According to HSE06 hybrid DFT, Sc3Ag2 (space group I4/mmm, #139) has a bulk modulus B of 73 GPa.
According to HSE06 hybrid DFT, Mg3CdN2O (space group P4/mmm, #123) has a bulk modulus B of 125 GPa.